Computed values

r²SCAN predicts that the neutral N interstitial in Nb2InC MAX phase (32 atoms/cell) has an average DOS within approximately ±0.4 eV of the Fermi level of 0.461 states/eV per atom.
GGA-PBEsol gives Na3In in I4/mmm an average DOS within approximately ±0.4 eV of the Fermi level of 0.487 states/eV per atom.